crystal & space group & case & theory & remark & result \\
\hline
Hf2InN & R-3m & - & r²SCAN & - & DOS within ~0.2 eV of E$_{F}$ 0.367 states/eV per atom; ⟨v$_{F}$⟩ 4.814 10⁵ m/s; intraband plasma frequency ω$_{p}$ (isotropic average) 4.290 eV; ω$_{p}$ (basal plane) 4.385 eV; intraband plasma frequency ω$_{p}$ (E ∥ c) 4.093 eV; orientationally averaged ρλ figure of merit 16.62 10⁻¹⁶ Ω m² \\
AgZn$_{2}$Ga & R3m & +3.38% shear deformation between [1$\bar{1}$00] and [11$\bar{2}$0] & PBEsol & - & DOS within ~0.2 eV of E$_{F}$ 0.275 states/eV per atom; ⟨v$_{F}$⟩ 9.936 10⁵ m/s; E$_{strain}$ 0.870 meV per atom; tangential stress 0.603 GPa \\
Au$_{3}$SbSe$_{4}$ & I$\bar{4}$2m & - & PBEsol+D3 & - & DOS within ~0.2 eV of E$_{F}$ 0.419 states/eV per atom \\
rock-salt GaP & Fm$\bar{3}$m & - & PBEsol & - & DOS within ~0.2 eV of E$_{F}$ 0.528 states/eV per atom; ⟨v$_{F}$⟩ 8.383 10⁵ m/s \\
PtAg3 & Pm-3m & +3% uniaxial strain along [111] & LDA & - & DOS within ~0.2 eV of E$_{F}$ 0.309 states/eV per atom \\
V$_{8}$Rh & I4/mmm & uniaxially strained by +1.2% along [001] & PBEsol & - & DOS within ~0.2 eV of E$_{F}$ 1.096 states/eV per atom; E$_{strain}$ 1.053 meV per atom; axial stress under uniaxial loading (tensile positive) 2.587 GPa \\
WN & P$\bar{6}$2m & in the unit cell of TaN & SOGGA & - & DOS within ~0.2 eV of E$_{F}$ 0.926 states/eV per atom \\
AuSi & Immm & in the unit cell of CuSi & r2SCAN+SOC & - & DOS within ~0.2 eV of E$_{F}$ 0.170 states/eV per atom; ⟨v$_{F}$⟩ 8.901 10⁵ m/s \\
CoMn$_{3}$Ni$_{4}$ & P4/mmm & - & TASK & not the ground state & DOS within ~0.2 eV of E$_{F}$ 0.498 states/eV per atom; spin polarization near the Fermi level -49.51 %; largest on-site spin moment 3.659 μB \\
Ga$_{4}$Si & I4/m & - & HSE06 & - & DOS within ~0.2 eV of E$_{F}$ 0.365 states/eV per atom \\
Sc$_{4}$Zr$_{2}$In$_{2}$ON & I4/mmm & - & rMS-RPBEl & - & DOS within ~0.2 eV of E$_{F}$ 0.704 states/eV per atom \\
AuCu2Zn & I-4m2 & - & r²SCAN & - & DOS within ~0.2 eV of E$_{F}$ 0.279 states/eV per atom; ⟨v$_{F}$⟩ 11.73 10⁵ m/s \\
Mg$_{3}$Pt$_{2}$In & P4/mmm & - & r²SCAN & - & DOS within ~0.2 eV of E$_{F}$ 0.256 states/eV per atom \\
Mo$_{2}$RuNi & P4/mmm & - & SCAN & - & DOS within ~0.2 eV of E$_{F}$ 0.595 states/eV per atom; ⟨v$_{F}$⟩ 5.203 10⁵ m/s \\
TiNbWRu & Pmmm & - & r2SCAN+SOC & - & DOS within ~0.2 eV of E$_{F}$ 0.549 states/eV per atom; ⟨v$_{F}$⟩ 4.767 10⁵ m/s \\
ZrZnNi$_{4}$ & F$\bar{4}$3m & pressurized to 2.5 GPa & r2SCAN+rVV10 & - & DOS within ~0.2 eV of E$_{F}$ 0.586 states/eV per atom \\